DFT-r2SCAN predicts that a Na atom occupying an Ag lattice site (site 2 of 2) in MgAg2GeSe4 (space group #82) (1 in 8) has a computed widest gap near the Fermi level of 1.139 eV and a computed gap between filled and empty levels of 1.139 eV.
DFT-PBEsol gives Ba2Y2Bi2S (space group #139) a volume of 33.6 Å³ per atom.
DFT-PBEsol predicts that Sr2Ga3 (space group Cmcm) has a lowest optical phonon at the zone centre (negative if imaginary) of 48.75 cm⁻¹.
DFT-r2SCAN gives the neutral Ir vacancy in Mo6IrPt (space group #200) (32-atom cell) a mean outward shift of the defect site's first shell of neighbours of -0.072 Å and a largest shift of a host atom of 0.073 Å.
rVV10 predicts that HfSeH2 (space group R-3m) has a mean electron effective mass of 0.47 electron masses.
DFT-r2SCAN gives Al3InNPAs2 (space group Pmm2) a volume of 19.9 Å³ per atom.
DFT-r2SCAN predicts that Sc8Ag4ZnCd3 (space group Fmm2) has a mean distance from Cd to its 14 nearest neighbours of 3.195 Å.
optB88-vdW predicts that a Ca atom occupying an Y lattice site in YMnNi4 (space group #216) (1 in 4) has a density of states within about 0.4 eV of the Fermi level of 0.871 states/eV per atom, a spin polarisation near the Fermi level of -34.27 %, a net spin moment of the cell of 21.96 μB and a largest spin moment on one atom of 4.007 μB.
HISS gives the Be4B(100) surface (space group #129) (6.7 Å film) a computed band gap of 0.00 eV.
HISS gives a Bi atom occupying a Pt lattice site (next to 3 Se and 3 Te) in a sheet of Pt3Se4Te2 (1 in 9) (remark: doubtful) an ionization potential of 5.34 eV.
DFT-HSE06 predicts that the Sr2CuSi(11-20) surface (space group #160) (8.3 Å film) has a density of states within about 0.2 eV of the Fermi level of 0.514 states/eV per atom.
DFT-HSE06 predicts that CsCaSbBr6 (space group #149) has a formation energy of -1.55 eV per atom.
DFT-PBEsol predicts that the Li3Tl2Br5(010) surface (space group #12) (6.3 Å film) has an electron affinity of 2.92 eV.
DFT-r2SCAN gives a neutral Rh vacancy in Rh3Sn7 (space group Im-3m) (40-atom cell) a mean outward shift of the defect site's first shell of neighbours of -0.039 Å and a largest shift of a host atom of 0.055 Å.
DFT (LDA) gives the FeNi5(010) surface (space group #65) (10.4 Å film) a density of states within about 0.2 eV of the Fermi level of 1.042 states/eV per atom and a largest spin moment on one atom of 2.739 μB.
PBEsol0 gives CdO (space group #223) a computed widest gap near the Fermi level of 2.168 eV and a computed gap between filled and empty levels of 2.168 eV. In the lab, CdO (Fm-3m) shows an optical gap of 2.3 eV (direct).
DFT-r2SCAN predicts that La4YAu5 (space group #123) has a formation energy of -0.86 eV per atom.
DFT-r2SCAN predicts that Y2Cu7Al (space group #115) has a density of states within about 0.4 eV of the Fermi level of 0.493 states/eV per atom.
DFT-HSE06 predicts that Pd7Te (space group #225) has a density of states within about 0.4 eV of the Fermi level of 0.918 states/eV per atom.
DFT-r2SCAN gives the Pd4P(110) surface (space group #88) (5.4 Å film) a computed band gap of 0.00 eV.
r²SCAN+SOC gives a neutral Sc-on-W antisite in Sc4WRu5 (space group #123) (40-atom cell, from the pure elements) (remark: doubtful: it includes the strain energy of another functional's geometry) a formation energy of -1.85 eV.
r²SCAN+D3(BJ) predicts that Hf4C2SiGe (space group #187) has a density of states within about 0.2 eV of the Fermi level of 0.319 states/eV per atom.
r²SCAN+rVV10 gives the La2YNi2B2N3(100) surface (space group #139) (7.3 Å film) a density of states within about 0.2 eV of the Fermi level of 0.464 states/eV per atom.
DFT-PBEsol predicts that the Sr3Mg2(101) surface (space group #123) (12.3 Å film) has a surface energy of 0.55 J/m².